DFT results

DFT (PBEsol) gives H₂CoO₂ [Cm, no. 8] an average distance from the Co site to its 6 nearest neighbors of 2.089 Å. DFT (r2SCAN) gives MgZnCo₂F₁₀ [C2, no. 5] an average distance from the Co site to its 6 nearest neighbors of 1.909 Å. DFT (PBE) predicts that Co₃NiSb₃As₅ [Pm, no. 6] has an average distance from the Co site to its 6 nearest neighbors of 2.437 Å.